When V_O defect in amorphous InGaZnO4 generated with a cooling rate of 3 K/ps (number of atoms: 168, sample index: 6) is calculated with r2SCAN meta-GGA (remark: a learned potential made the glass; not checked against measurements; the RPA puts such levels lower in energy), the defect level +2/0 below EC (positive = below the CBM), with each charge state at its minimum-energy site is -0.44 eV.